[SevenNet-l3i5 (machine-learned potential)] AuCd-type MoPt, -2.4% (010) biaxial strain: lowest optical phonon at the zone centre (negative if imaginary) = 57.37 cm⁻¹
[MACE-MPA-0 (machine-learned potential)] CdPb6Te7 (I4/mmm, no. 139): volume = 34.5 Å³ per atom
[HSE06] InSiTi (Cmcm, no. 63): volume = 17.3 Å³ per atom
[optB88-vdW] Fe2NiSn (F-43m, no. 216): magnetic moment = 1.26 μB per atom
[r²SCAN] ordered Al0.5In0.5P0.25As0.25Sb0.5 (Fmm2, no. 42), uniaxially strained by +2% along [100], zero transverse strain: lowest optical phonon at the zone centre (negative if imaginary) = 64.86 cm⁻¹
[r²SCAN] half-Heusler CoSnV (remark: without LO-TO splitting): highest zone-center phonon = 267 cm⁻¹
[r²SCAN] AlAs2Ga2P (P3m1, no. 156): electron effective mass = 0.09 electron masses
[r²SCAN] Li3NbTe4 (P-43m, no. 215): density = 3.546 g/cm³, mean distance to the nearest neighbour = 2.692 Å, lattice constant a = 6.636 Å, mean distance from the Li site to its 4 nearest neighbours = 2.801 Å
[HSE06] BiCsKLi (R3m, no. 160): theoretical smallest direct gap = 0.363 eV
[HSE06] GeV (P213, no. 198): theoretical band gap = 0.00 eV
[PBEsol] C2N2Nb3Ti (P4/mmm, no. 123): formation energy = -1.04 eV per atom
[PBEsol] Cd3Se2Te (P3m1, no. 156) (remark: without LO-TO splitting): highest zone-center phonon = 189 cm⁻¹
[TASK] monoclinic silver(I) carbonate, at p = 2.5 GPa: theoretical band gap = 1.36 eV; vs measured: Ag2CO3 (monoclinic, P21/m) at ambient pressure: band gap 2.5 eV
[PBEsol] Al3MoW2 (P2/m, no. 10): elastic Debye temperature = 346.6 K
[PBEsol] ordered Ti0.25Zr0.75O2 (I-42m, no. 121): formation energy = -3.40 eV per atom
[MN15-L] CaMg2P2 (P-3m1, no. 164): electron effective mass = 0.45 electron masses
[PBEsol] C2CuLa (Cmcm, no. 63): volume = 13.5 Å³ per atom
[optB86b-vdW] ordered Ta0.5Nb0.5Co2Al3 (I4/mmm, no. 139), +1% (100) biaxial strain: density of states within about 0.4 eV of the Fermi level = 0.539 states/eV per atom, energy relative to the unstrained cell = 2.254 meV/atom, mean in-plane stress, positive in tension = 2.800 GPa
[r²SCAN] Ti3C2 (P-3m1): volume = 12.1 Å³ per atom
[PBEsol] ordered Mg0.25Zn0.75S0.5Se0.5 (R3m, no. 160), uniaxially strained by +0.5% along [0001]: energy relative to the unstrained cell = 0.170 meV/atom, uniaxial stress, positive in tension = 0.505 GPa
[r²SCAN+rVV10] La2O6PbSn (R3, no. 146): formation energy = -2.65 eV per atom
[SevenNet-l3i5 (machine-learned potential)] BaCu2In (Pmma, no. 51): shear modulus (Hill average) = 14.54 GPa, Young's modulus (Hill average) = 38.91 GPa, highest zone-centre vibration of the computed cell = 166.3 cm⁻¹, Poisson's ratio (Hill average) = 0.339, longitudinal speed of sound in a polycrystal = 3.005 km/s, transverse speed of sound in a polycrystal = 1.485 km/s
[HSE06] Cr4Te5Se3 (R3): magnetic moment = 0.89 μB per atom
[r²SCAN] Sr2Sc2Si2PN5 (P1): electron effective mass = 1.94 electron masses
[r²SCAN+rVV10] Zr3MnO (Pm-3m), -1% uniaxial strain along [110]: volume = 17.4 Å³ per atom
[r²SCAN] FeNi5 (P4/mmm, no. 123) (remark: without LO-TO splitting): highest zone-center phonon = 295 cm⁻¹
[PBEsol] AgCl4Cu3 (I-42m, no. 121), +1.6% (001) biaxial strain, out-of-plane dimension fixed (remark: without LO-TO splitting): highest zone-center phonon = 238 cm⁻¹
[r²SCAN] Al2CuTa (P4/mmm, no. 123): elastic Debye temperature = 456.8 K
[PBEsol] Cu4InSc (F-43m, no. 216): longitudinal speed of sound in a polycrystal = 5.209 km/s, transverse speed of sound in a polycrystal = 2.885 km/s, elastic Debye temperature = 395.4 K
[PBEsol] Pt2YZn (I4/mmm, no. 139): elastic constant C13 = 129.3 GPa, elastic constant C33 = 221.0 GPa, elastic constant C44 = 52.19 GPa, Drude plasma energy (mean over directions) = 5.315 eV, Drude plasma energy (in the basal plane) = 3.971 eV, Drude plasma energy (along c) = 7.295 eV
[PET-OMAD-S (machine-learned potential)] As3Ga4InN2 (R3m, no. 160), at p = 1.5 GPa (remark: without LO-TO splitting): highest zone-center phonon = 600 cm⁻¹
[HSE06] HP-LaPdSn: density of states within about 0.2 eV of the Fermi level = 0.224 states/eV per atom